{"formula": "Ti2V6C4As3P", "sg": "Cm", "xc": "r²SCAN", "TiV3C2P2–TiV3C2As2 mixing energy (P3m1 endmembers as reference) [meV atom⁻¹]": 5.676}